At the HSE06 level, GaLuOSc6 (space group F-43m, cubic) (same cell size and shape as Y6LuGaO) shows a calculated E_gap of 0.00 eV. At the HSE06 level, Pt3ZnPbSb (space group P1) (remark: doubtful: it includes the strain energy of another functional's geometry) shows a total energy with respect to the Amm2-ordered phase of -6.360 meV per atom.